First-principles data

| compound | symmetry | theory | magnetic moment [μB per atom] |
|---|---|---|---|
| IrSeI | #12 | optB86b-vdW | 0.00 |
| LiZrPtIn intermetallic | #216 | DFT-PBE | 0.00 |